Calculated properties

Task: estimate the PW6B95-D3(BJ)//ωB97X-D3(BJ) result for the gas-phase proton-transfer reaction Ni(CH2CHCH2)2 + HI → Ni(CH2CHCH2)I + CH3CHCH2 (remark: the same calculation in ωB97M-V missed its lab check on activation energies).
Answer: enthalpic barrier at 298 K from infinitely separated reactants along the singlet reaction path 11.5 kJ mol⁻¹

Q: What does PW6B95-D3(BJ)//ωB97X-D3(BJ) give for the gas-phase protolysis AlH(CH3)2 + HBr → AlH(CH3)Br + CH4 (remark: the same calculation in ωB97M-V missed its lab check on activation energies)?
A: The enthalpic barrier at 298 K from infinitely separated reactants along the singlet reaction path is -6.0 kJ mol⁻¹.

Task: estimate the CCSD(T)//ωB97X-D3(BJ) result for the gas-phase protolysis GeCl3F + HF → GeCl2F2 + HCl (remark: the same calculation in ωB97M-V missed its lab check on activation energies; its basis overbinds saddles with such heavy atoms, so the barrier is probably too low).
Answer: enthalpic barrier at 298 K from infinitely separated reactants along the singlet reaction path 109.7 kJ mol⁻¹

Task: estimate the PW6B95-D3(BJ)//ωB97X-D3(BJ) (ωB97X-V for some structures) result for the gas-phase reaction MoO2(acac)2 + cyclo[NHSiH2NHSiH2] → MoO2(cyclo[NSiH2NHSiH2])(acac) + Hacac (second reactant: a molecular model of a silazane ring of two Si; surface modeled: silicon nitride; Hacac: acetylacetone (enol), acac: acetylacetonate) (remark: not checked against measurements; the saddle lies below the separated products; a structure keeps a stray imaginary mode).
Answer: enthalpic barrier at 298 K from infinitely separated reactants along the singlet reaction path 11.2 kJ mol⁻¹

Q: What does ωB97M-V//ωB97X-D3(BJ) give for the gas-phase ligand exchange Cu(dmap)2 + Al(CH3)2Cl → Cu(dmap)Cl + Al(dmap)(CH3)2 (dmap: 1-dimethylamino-2-propoxide) (remark: not checked against measurements; the saddle lies below the separated products)?
A: The enthalpy of the doublet transition state relative to the separated reactants at 298 K is -98.6 kJ mol⁻¹.

Task: estimate the PBE0-D3(BJ)//ωB97X-D3(BJ) result for the gas-phase ligand exchange ScCl3 + Si(CH3)3(N(CH3)2) → Sc(N(CH3)2)Cl2 + SiCl(CH3)3 (remark: not checked against measurements; the saddle lies below the separated products).
Answer: enthalpic barrier at 298 K from infinitely separated reactants along the singlet reaction path 1.7 kJ mol⁻¹

Q: What does r2SCAN-D4//ωB97X-D3(BJ) give for the gas-phase protolysis MnCp2 + CH3OH → Mn(CH3O)Cp + CpH (remark: the same calculation in ωB97M-V missed its lab check on activation energies; the saddle lies below the separated products; a ground state's spin is unsure)?
A: The activation enthalpy at 298 K (from separated reactants, sextet path) is 4.6 kJ/mol.